DFT results

Q: What does DD-r²SCAN give for the Ni interstitial (Ni_i) in monoclinic hafnium oxide (No. 14) (spin magnetic moments of 1 and 0 μB in charge states +1 and 0, respectively) (remark: a lower electronic state was found; the host also self-traps holes; such values missed their lab check)?
A: The vertical emission energy if radiative (hole capture at charge 0) is 3.45 eV.

Task: estimate the HISS result for Bi on Si's site next to interstitial N in diamond cubic Si (Fd-3m) (net spin 0 μB at charge +2 and 1 μB at charge +1) (remark: such values missed their lab check).
Answer: vertical emission energy if radiative (electron capture at charge +2) 0.98 eV, vertical photoionization energy (electron release from charge +1) 1.29 eV, vertical emission energy if radiative (hole capture at charge +1) 0.13 eV and vertical photoionization energy (hole release from charge +2) 0.44 eV